Simulation summary

| Compound | Symmetry | Method | Remark | Result |
|---|---|---|---|---|
| Mg3IrO6 | R-3 | r²SCAN | - | modulus of rigidity (G) 70 GPa; tensile modulus 180 GPa |
| CuPdO2 | Pmmm | r2SCAN+U | - | net magnetization 0.00 Bohr magnetons per atom |
| Nb2Si | I4/mcm | r²SCAN | - | net magnetization 0.00 Bohr magnetons per atom |
| Cr2CuAs2 | P3m1, no. 156 | r2SCAN+rVV10 | - | heat of formation -0.29 eV atom⁻¹ |
| Y8MnFe4Sc2GaO24 | P2_1/c, no. 14 | r²SCAN | - | mean atomic volume 11.5 Å3/atom |
| NiCr2ReO6 | R-3 | r2SCAN+U | - | modulus of rigidity (G) 66 GPa; tensile modulus 170 GPa |
| Li8Mn3GeO9 | P31m, no. 157 | r2SCAN+U | - | magnetization allowing for noncollinear spins 0.00 T; net moment per magnetic atom from an unconstrained noncollinear calculation 0.00 μ_B |
| Cr2Te2S | Pbcn, no. 60 | r2SCAN+rVV10 | - | net magnetization 1.20 Bohr magnetons per atom |
| Sc3Ge | P6_3/mmc, no. 194 | r²SCAN | - | modulus of rigidity (G) 41 GPa; tensile modulus 103 GPa |
| Sc2Ge2TeF13 | P-1, no. 2 | r2SCAN+rVV10 | - | mean atomic volume 13.4 Å3/atom |
| Ba3Fe4O9 | Im-3, no. 204 | r2SCAN+U | - | magnetization allowing for noncollinear spins 0.00 T; ΔE = E(FM) − E(lowest order, noncollinear included) 260 meV per magnetic atom |
| C6H2O2N4Se9S2 | C2 | G0W0 from r2SCAN, before the exciton | - | computed G₀W₀ quasiparticle gap (excitonic effects neglected) 2.40 eV |
| LiZr10CoPd10Pb10 | C222 | GGA-PBEsol | - | modulus of rigidity (G) 47 GPa; tensile modulus 125 GPa |
| BaZn2S3 | Cmc2_1, no. 36 | r²SCAN | - | net magnetization 0.00 Bohr magnetons per atom |
| pseudolyonsite (copper(II) orthovanadate) | - | a study of an altermagnet's splitting in HSE06 (with r2SCAN+U's k-mesh correction) | from a coarse k-mesh | average altermagnetic splitting ⟨ΔE⟩ from HSE06 0.032 eV |
| Y5VB6C3 | P3m1, no. 156 | r²SCAN | - | heat of formation -0.45 eV atom⁻¹ |